Computed values

Task: estimate the DFT-r2SCAN result for RuSi3 (space group P-1).
Answer: average volume per atom 16.1 Å^3/atom

Q: What does r2SCAN+rVV10 give for CuInZrTe4 (space group C2/m)?
A: The average volume per atom is 30.7 Å^3/atom.

Task: estimate the DFT-r2SCAN result for RuSiO4 (space group P-421m).
Answer: average volume per atom 9.1 Å^3/atom

Task: estimate the DFT-r2SCAN result for Ni3AlSn (space group R-3m).
Answer: average volume per atom 12.8 Å^3/atom

Q: What does DFT-r2SCAN give for In5Si2 (space group Cmcm)?
A: The average volume per atom is 24.8 Å^3/atom.

Q: What does DFT-r2SCAN give for TiCr2Ir3 (space group P2/c)?
A: The average volume per atom is 14.1 Å^3/atom.

Q: What does DFT-r2SCAN give for BaGe2O4 (space group P21/c)?
A: The average volume per atom is 17.7 Å^3/atom.

Task: estimate the r2SCAN+rVV10 result for CuAgBi (space group P63/mmc).
Answer: average volume per atom 19.3 Å^3/atom

Q: What does DFT-r2SCAN give for Fe7Al8 (space group Cmmm)?
A: The average volume per atom is 13.1 Å^3/atom.

Task: estimate the r2SCAN+rVV10 result for GdIBr (space group P63mc).
Answer: average volume per atom 33.1 Å^3/atom

Q: What does DFT-r2SCAN give for ScGa3O6 (space group C2/m)?
A: The average volume per atom is 11.1 Å^3/atom.

Task: estimate the r2SCAN+rVV10 result for Rh2GeS5 (space group C2).
Answer: average volume per atom 19.3 Å^3/atom